compound & system & functional & remark & result \\
\hline
gaseous MnO(OH)2 & name: dihydroxooxomanganese & r2SCAN-D4//ωB97X-D3(BJ) & not checked against measurements; the double hybrid and the other functionals disagree & electron affinity at the fixed neutral geometry 0.99 eV \\
gaseous [AlBr3]2 & name: aluminium tribromide dimer & ωB97M-V//ωB97X-D3(BJ) & not checked against measurements & electron affinity at the fixed neutral geometry 0.11 eV; AEA with rearrangement upon electron attachment 1.67 eV; vertical detachment energy of the rearranged negative ion 4.46 eV \\
gaseous RuI(CO)2 & name: dicarbonyliodoruthenium & PBE0-D3(BJ)//ωB97X-D3(BJ) & not checked against measurements; probably a little low, as the bonds to iodine come out too short & electron affinity at the fixed neutral geometry 2.43 eV; vertical detachment energy of the anion 2.81 eV \\
gaseous Ni(N2) & name: (dinitrogen)nickel & r2SCAN-D4//ωB97X-D3(BJ) & not checked against measurements; the double hybrid and the other functionals disagree & electron affinity at the fixed neutral geometry 0.94 eV; adiabatic electron affinity (anion is a weakly bound complex of fragments) 0.23 eV \\
gaseous InCl2I & name: dichloroiodoindium & B2GP-PLYP-D3(BJ)//ωB97X-D3(BJ) & not checked against measurements; probably a little low, as the bonds to iodine come out too short & electron affinity at the fixed neutral geometry 1.19 eV; vertical detachment energy of the anion 3.29 eV \\
gaseous Mo(tBu)Cl5 & name: (tert-butyl)pentachloromolybdenum & B2GP-PLYP-D3(BJ)//ωB97X-D3(BJ) & not checked against measurements; spin-contaminated; the neutral has a lower form & electron affinity at the fixed neutral geometry 3.21 eV \\
gaseous RuI3 & name: ruthenium triiodide & PBE0-D3(BJ)//ωB97X-D3(BJ) & not checked against measurements; probably a little low, as the bonds to iodine come out too short & electron affinity at the fixed neutral geometry 3.02 eV; vertical detachment energy of the anion 3.81 eV \\
gaseous Mo(MeCp) & name: (methylcyclopentadienyl)molybdenum & PBE0-D3(BJ)//ωB97X-D3(BJ) & not checked against measurements & electron affinity at the fixed neutral geometry 0.78 eV; adiabatic electron affinity (AEA) 0.95 eV; vertical detachment energy of the anion 1.05 eV \\
gaseous MoI2 & name: molybdenum diiodide & ωB97M-V//ωB97X-D3(BJ) & not checked against measurements; probably a little low, as the bonds to iodine come out too short & electron affinity at the fixed neutral geometry 2.21 eV; vertical detachment energy of the anion 2.97 eV \\
gaseous PdF2 & name: palladium difluoride & r2SCAN-D4//ωB97X-D3(BJ) & not checked against measurements; a ground state's spin is unsure; an electronic state is unsure & electron affinity at the fixed neutral geometry 2.97 eV \\
gaseous Mo(NCMe) & name: (acetonitrile)molybdenum & ωB97M-V//ωB97X-D3(BJ) & not checked against measurements; spin-contaminated & electron affinity at the fixed neutral geometry 0.62 eV \\
gaseous RuO2Cl2 & name: dichlorodioxoruthenium & B2GP-PLYP-D3(BJ)//ωB97X-D3(BJ) & not checked against measurements & electron affinity at the fixed neutral geometry 2.47 eV; adiabatic electron affinity (AEA) 3.01 eV; vertical detachment energy of the anion 2.94 eV \\
gaseous CoOI & name: iodooxocobalt & r2SCAN-D4//ωB97X-D3(BJ) & not checked against measurements; probably a little low, as the bonds to iodine come out too short & electron affinity at the fixed neutral geometry 2.61 eV; vertical detachment energy of the anion 2.72 eV \\
gaseous BiI3 & name: bismuth triiodide & CCSD(T)//ωB97X-D3(BJ) & not checked against measurements; probably a little low, as the bonds to iodine come out too short & electron affinity at the fixed neutral geometry 1.59 eV; vertical detachment energy of the anion 3.57 eV \\
gaseous BH(AsH3) & name: (arsine)hydridoboron & CCSD(T)//ωB97X-D3(BJ) & not checked against measurements; a ground state's spin is unsure; a species has a lower, rearranged form; spin-contaminated; the neutral has a lower form & electron affinity at the fixed neutral geometry 0.23 eV \\
gaseous CoCl(CO) & name: carbonylchlorocobalt & ωB97M-V//ωB97X-D3(BJ) & not checked against measurements; the double hybrid and the other functionals disagree; spin-contaminated & electron affinity at the fixed neutral geometry 1.38 eV \\
gaseous GeOI2 & name: diiodooxogermanium & r2SCAN-D4//ωB97X-D3(BJ) & not checked against measurements; probably a little low, as the bonds to iodine come out too short & electron affinity at the fixed neutral geometry 1.57 eV; vertical detachment energy of the anion 3.48 eV \\
gaseous Co(allyl)(CO)2 & name: (allyl)dicarbonylcobalt & ωB97M-V//ωB97X-D3(BJ) & not checked against measurements & electron affinity at the fixed neutral geometry 0.06 eV; vertical detachment energy of the anion 1.83 eV \\
gaseous NiCp2 & name: bis(cyclopentadienyl)nickel & PBE0-D3(BJ)//ωB97X-D3(BJ) & not checked against measurements & electron affinity at the fixed neutral geometry 0.01 eV; AEA with rearrangement upon electron attachment 0.58 eV; vertical detachment energy of the rearranged negative ion 1.46 eV \\
gaseous NiClBr & name: bromochloronickel & CCSD(T)//ωB97X-D3(BJ) & not checked against measurements; not a one-electron transition, so may not be a spectrum's first strong band & electron affinity at the fixed neutral geometry 3.04 eV; vertical detachment energy of the anion 3.25 eV \\
gaseous IrI & name: iridium monoiodide & CCSD(T)//ωB97X-D3(BJ) & not checked against measurements; includes a large, rough spin-orbit shift; spin-contaminated; probably a little low, as the bonds to iodine come out too short & electron affinity at the fixed neutral geometry 1.87 eV \\
gaseous AlF3 & name: aluminium trifluoride & ωB97M-V//ωB97X-D3(BJ) & not checked against measurements & electron affinity at the fixed neutral geometry 0.13 eV; adiabatic electron affinity (AEA) 0.83 eV; vertical detachment energy of the anion 1.98 eV \\
gaseous GeI & name: iodogermylidyne radical & PBE0-D3(BJ)//ωB97X-D3(BJ) & not checked against measurements; probably a little low, as the bonds to iodine come out too short & electron affinity at the fixed neutral geometry 1.34 eV; vertical detachment energy of the anion 1.61 eV \\
gaseous RuI2(CO)3 & name: tricarbonyldiiodoruthenium & r2SCAN-D4//ωB97X-D3(BJ) & not checked against measurements; probably a little low, as the bonds to iodine come out too short & electron affinity at the fixed neutral geometry 2.53 eV; vertical detachment energy of the anion 3.07 eV \\